[r2SCAN+rVV10] amorphous SiO2 with 4.1 OH per nm², reaction O-H* + O-SiH2(NHtBu)* → (O)2SiH2* + tBuNH2 (later ligand exchange; following O-H* + SiH2(NHtBu)2 → O-SiH2(NHtBu)* + tBuNH2; the grafted Si is bonded to one O of the surface), 1.45 nm² cell (remark: one patch of a glass that a learned potential made): net Bader charge of the reacting O atom at the saddle point = -1.57 e, net Bader charge of the reacting H atom at the saddle point = 0.52 e, net Bader charge of the reacting Si atom at the saddle point = 3.02 e, net Bader charge of the reacting N atom at the saddle point = -1.40 e